1. Rh2DySi2 in #139, zirconium atom occupying a dysprosium lattice site, site fraction 1/5: r²SCAN (remark: doubtful: it includes the strain energy of another functional's geometry) substitution energy E_sub 0.68 eV
2. PdKRbBr4 in #47, iodine atom occupying a bromine lattice site, site fraction 1/16: PBEsol substitution energy E_sub 0.36 eV
3. Ni3NbCa2As4 in #21, lanthanum atom occupying a calcium lattice site, site fraction 1/6: PET-OMat-S (machine-learned potential) substitution energy E_sub -0.82 eV
4. C15 TaV2 in Fd-3m, Na substituting for Ta, 1 in 8: PET-OMAD-S (machine-learned potential) substitution energy E_sub 4.14 eV
5. ordered Sn0.25Si0.25Ge0.5 in #115, aluminum atom occupying a silicon lattice site (site 1 of 2), site fraction 1/8: LDA substitution energy E_sub 0.17 eV
6. Al2Ga4P3Sb3 in #156, silicon atom occupying a gallium lattice site (site 2 of 4), site fraction 1/12: HSE06 (remark: doubtful) substitution energy E_sub 1.37 eV
7. In2Pt9Mo in #123, copper atom occupying a platinum lattice site (site 3 of 4), site fraction 1/18: PBEsol substitution energy E_sub 0.28 eV
8. Na2KCsTe2 in #99, bromine atom occupying a tellurium lattice site (site 2 of 2), site fraction 1/8: HSE06 (remark: doubtful: it includes the strain energy of another functional's geometry) substitution energy E_sub 0.62 eV